DFT results

Calculations on C on N's site next to O on N's site in h-BN (space group P63/mmc) (at the measured lattice, charge 0) with r²SCAN yield a Bader effective charge of an individual B atom at a distance of 0.8 Å from the defect center of 2.09 e, a B QTAIM charge (single atom, 1.9 Å from the defect centre, lower-valued of 2 site types there) of 2.12 e, a Bader charge of one B atom 1.9 Å from the defect center (higher value of the 2 types at that distance) of 2.24 e, an avg. Bader charge (2 N sites, 2.2 Å from defect center) of -2.23 e, a Bader effective charge of an individual B atom at a distance of 2.6 Å from the defect center of 2.25 e and a Bader effective charge of an individual B atom at a distance of 2.7 Å from the defect center of 2.11 e.